amorphous form of InGaZnO4, O atom (bonded to 3 Ga and 1 Zn; 3.23 Å from the defect) at interstitial H (charge -1; as a hydroxyl; nearest metals Ga at 2.5 Å, Zn at 2.7 Å, In at 3.0 Å, In at 3.2 Å and Zn at 3.6 Å); r2SCAN (remark: such values missed their lab check; a learned potential made the glass; metals trap two of the electrons, and in HSE06 such forms are almost never as stable as charge +1; includes a lasting rearrangement of the glass); ¹⁷O quadrupole coupling constant (C_Q): 2.27 MHz; asymmetry parameter η of the electric field gradient tensor: 0.89